Simulation summary

* Pd2InSe3 (P-3m1, trigonal): r2SCAN meta-GGA plasma frequency ωp 3.02 eV, r.m.s. Fermi speed 4.24 ×10⁵ m/s, ρλ 25.5 ×10⁻¹⁶ Ω m², min. plasma freq. 2.59 eV, max. plasma freq. 3.22 eV, figure of merit ρλ along the optimal transport axis 23.1 ×10⁻¹⁶ Ω m²